PBEsol+D3(BJ) gives AlGa<sub>7</sub>N<sub>8</sub> in F-43m, no. 216 (remark: doubtful: it includes the strain energy of another functional's geometry) a mixing enthalpy with respect to F-43m AlN and F-43m GaN of 2.358 meV/atom.